Computed values

Y3Sb in P1, triclinic, neutral hydrogen interstitial (H(i)), periodic cell with 32 atoms / PBEsol / density of states within about 0.4 eV of the Fermi level 1.292 states/eV per atom